Simulation summary

Q: What does r2SCAN on r2SCAN+rVV10 geometries give for the adsorbed product of the step O-H* + Ta(NMe2)5 → O-Ta(NMe2)4* + HNMe2 on hydroxylated (001) surface of anatase TiO2 with 4.7 terminal OH groups per nm² (coverage 0.78 per nm²) (remark: the real surface's full reconstruction is left out; the product may have lower forms)?
A: The E_vac(with adsorbate) − E_vac(without adsorbate) is -1.33 eV.

Task: estimate the r2SCAN on r2SCAN+rVV10 geometries result for intact adsorbed Al(NMe2)3 on hydroxylated α-Al2O3(0001), with 15.3 bridging OH per nm² (coverage 0.73 per nm²).
Answer: E_vac(with adsorbate) − E_vac(without adsorbate) 0.66 eV

Task: estimate the r2SCAN on r2SCAN+rVV10 geometries result for the adsorbed product of the step O-H* + SiMe3(NMe2) → O-SiMe3* + HNMe2 on hydroxylated wurtzite ZnO(10-10), with 3.0 terminal OH, 3.0 bridging OH and 3.0 H2O per nm² (coverage 0.75 per nm²) (remark: the product may have lower forms).
Answer: E_vac(with adsorbate) − E_vac(without adsorbate) 0.09 eV

Task: estimate the r2SCAN on r2SCAN+rVV10 geometries result for reacted Al(NMe2)3 (turned into C6H19AlN3 (with H from the slab, on O)) on (OH + H)/Si(100)-(2×1) (one pair per dimer, all OH on one side of the row) (coverage 0.85 per nm²) (remark: the surface is metastable, as it has a lower form; other products may be lower).
Answer: E_vac(with adsorbate) − E_vac(without adsorbate) -0.82 eV

Q: What does r2SCAN on r2SCAN+rVV10 geometries give for the adsorbed product of the step O-GaEt2* → O-GaHEt* + CH2=CH2 (earlier: GaEt3 binds at O-H and loses Et as C2H6) on (101) surface of α-cristobalite SiO2 with a single-silanol density of 4.9 nm⁻² (coverage 0.61 per nm²) (remark: the product may have lower forms)?
A: The E_vac(with adsorbate) − E_vac(without adsorbate) is -0.14 eV.

Q: What does r2SCAN on r2SCAN+rVV10 geometries give for intact adsorbed EtSH on bare β-Ga2O3(010) (coverage 0.73 per nm²) (remark: the surface is metastable, as it has a lower form; at best metastable, as a reacted form is lower)?
A: The E_vac(with adsorbate) − E_vac(without adsorbate) is -0.80 eV.

Task: estimate the r2SCAN on r2SCAN+rVV10 geometries result for reacted SiH2Cl2 (split into ClH2Si (on P) and Cl (on In)) on bare InP(110) (coverage 0.68 per nm²) (remark: other products may be lower).
Answer: E_vac(with adsorbate) − E_vac(without adsorbate) 0.24 eV

Q: What does r2SCAN on r2SCAN+rVV10 geometries give for intact adsorbed GeCl4 on amorphous HfO2 with 6.7 OH groups/nm² (coverage 0.84 per nm²) (remark: one small patch, and a learned potential made the glass; at best metastable, as a reacted form is lower)?
A: The E_vac(with adsorbate) − E_vac(without adsorbate) is 1.33 eV.

Task: estimate the r2SCAN on r2SCAN+rVV10 geometries result for adsorbed atomic S on dimerized (100) surface of Si0.5Ge0.5 with (2×1) periodicity and one hydrogen atom adsorbed on each dimer atom (coverage 0.82 per nm²) (remark: one random arrangement of the alloy; a bond of the surface opens).
Answer: E_vac(with adsorbate) − E_vac(without adsorbate) 0.19 eV

Task: estimate the r2SCAN on r2SCAN+rVV10 geometries result for intact adsorbed hexafluoroacetylacetone (enol) on bare MgO(100) (coverage 0.71 per nm²) (remark: at best metastable, as a reacted form is lower; a bond of the surface opens).
Answer: E_vac(with adsorbate) − E_vac(without adsorbate) 0.96 eV

Task: estimate the r2SCAN on r2SCAN+rVV10 geometries result for the adsorbed product of the step O-H* + WF6 → O-WF5* + HF on GaAs(110) with one OH adsorbed at each top-layer Ga site and one H at each top-layer As site (coverage 0.74 per nm²) (remark: the surface is metastable, as it has a lower form; the product may have lower forms).
Answer: E_vac(with adsorbate) − E_vac(without adsorbate) 0.71 eV

Task: estimate the r2SCAN on r2SCAN+rVV10 geometries result for reacted acetylacetone (enol) (split into C5H7O2 (on La) and H (on O)) on La2O3(0001) (hexagonal phase, clean surface) (coverage 0.83 per nm²) (remark: other products may be lower).
Answer: E_vac(with adsorbate) − E_vac(without adsorbate) -0.57 eV